Calculated properties

DFT (PBEsol) run on ordered MgHf₀.₅Ti₀.₅O₃ in R3, No. 146 (remark: doubtful) finished: hole effective mass (harmonic mean over directions) = 2.674 mₑ
DFT (PBEsol) run on scandium silver fluoride ScAgF₄ in P4/mmm, No. 123 (remark: doubtful) finished: hole effective mass (harmonic mean over directions) = 4.188 mₑ